{"compound": "La6InGa5", "space_group": "Immm", "method": "r²SCAN", "unscreened plasma energy of free electrons [eV]": 3.22, "least unscreened plasma energy over polarisations [eV]": 3.13, "lowest plasmon [eV]": 12.32, "plasmonic quality −ε1/ε2 at 633 nm": 0.10, "sunlight absorbed by an opaque piece [%]": 37, "daylight through a 10 nm film [%]": 18}
{"compound": "InGa4Bi", "space_group": "P6/mmm", "method": "r²SCAN", "unscreened plasma energy of free electrons [eV]": 7.31, "least unscreened plasma energy over polarisations [eV]": 6.48, "lowest plasmon [eV]": 13.29, "plasmonic quality −ε1/ε2 at 633 nm": 0.67, "sunlight absorbed by an opaque piece [%]": 20, "daylight through a 10 nm film [%]": 11}
{"compound": "La2Rh2Zn3", "space_group": "C2/m", "method": "r²SCAN", "unscreened plasma energy of free electrons [eV]": 3.35, "least unscreened plasma energy over polarisations [eV]": 2.78, "lowest plasmon [eV]": 12.46, "sunlight absorbed by an opaque piece [%]": 45, "daylight through a 10 nm film [%]": 25, "width of hyperbolic range [eV]": 0.00}
{"compound": "La4Pd2Sn5", "space_group": "C2/m", "method": "r²SCAN", "unscreened plasma energy of free electrons [eV]": 2.81, "least unscreened plasma energy over polarisations [eV]": 1.75, "lowest plasmon [eV]": 12.55, "sunlight absorbed by an opaque piece [%]": 48, "daylight through a 10 nm film [%]": 26, "width of hyperbolic range [eV]": 0.00}
{"compound": "L21 Ni2VAl", "method": "r²SCAN", "unscreened plasma energy of free electrons [eV]": 3.56, "lowest plasmon [eV]": 4.86, "width of clear window above plasmon [eV]": 0.00, "sunlight absorbed by an opaque piece [%]": 45, "daylight through a 10 nm film [%]": 15, "mean interband ε2 from 800 to 2500 nm": 31}
{"compound": "BaIn4Sn2", "space_group": "P4_2/mnm", "method": "r²SCAN", "unscreened plasma energy of free electrons [eV]": 4.16, "least unscreened plasma energy over polarisations [eV]": 3.67, "lowest plasmon [eV]": 10.74, "plasmonic quality −ε1/ε2 at 633 nm": 0.76, "sunlight absorbed by an opaque piece [%]": 25, "daylight through a 10 nm film [%]": 16}
{"compound": "RhCu2Zn5", "space_group": "I4/mmm", "method": "r²SCAN", "unscreened plasma energy of free electrons [eV]": 6.51, "least unscreened plasma energy over polarisations [eV]": 5.06, "lowest plasmon [eV]": 13.84, "plasmonic quality −ε1/ε2 at 633 nm": 1.1, "sunlight absorbed by an opaque piece [%]": 30, "daylight through a 10 nm film [%]": 38}
{"compound": "CuAl", "space_group": "P2_13", "method": "r²SCAN", "unscreened plasma energy of free electrons [eV]": 4.59, "lowest plasmon [eV]": 17.02, "plasmonic quality −ε1/ε2 at 633 nm": 0.47, "sunlight absorbed by an opaque piece [%]": 27, "daylight through a 10 nm film [%]": 9, "mean interband ε2 from 800 to 2500 nm": 58}
{"compound": "RhIr2Al8", "space_group": "Immm", "method": "r²SCAN", "unscreened plasma energy of free electrons [eV]": 3.69, "least unscreened plasma energy over polarisations [eV]": 3.08, "lowest plasmon [eV]": 19.08, "sunlight absorbed by an opaque piece [%]": 47, "daylight through a 10 nm film [%]": 32, "width of hyperbolic range [eV]": 0.00}
{"compound": "YAuZn", "space_group": "Pnma", "method": "r²SCAN", "unscreened plasma energy of free electrons [eV]": 4.05, "least unscreened plasma energy over polarisations [eV]": 3.34, "lowest plasmon [eV]": 7.18, "plasmonic quality −ε1/ε2 at 633 nm": 0.71, "sunlight absorbed by an opaque piece [%]": 36, "daylight through a 10 nm film [%]": 38}
{"compound": "LaAuZn2", "space_group": "Cmcm", "method": "r²SCAN", "unscreened plasma energy of free electrons [eV]": 3.97, "least unscreened plasma energy over polarisations [eV]": 3.51, "lowest plasmon [eV]": 12.43, "plasmonic quality −ε1/ε2 at 633 nm": 0.07, "sunlight absorbed by an opaque piece [%]": 38, "daylight through a 10 nm film [%]": 21}
{"compound": "LaPdPtGa", "space_group": "P-3m1", "method": "r²SCAN", "unscreened plasma energy of free electrons [eV]": 4.74, "least unscreened plasma energy over polarisations [eV]": 3.66, "lowest plasmon [eV]": 12.28, "plasmonic quality −ε1/ε2 at 633 nm": 0.16, "sunlight absorbed by an opaque piece [%]": 40, "daylight through a 10 nm film [%]": 41}